First-principles data

Crystal; Symmetry; Functional; Result
Cs4Ce3ThTe8; No. 166; r2SCAN+rVV10; magnetic moment 0.08 μB/atom
Cs2PaCl6; No. 164; r2SCAN+rVV10; electron mass (in the ab plane) 7.2 m_e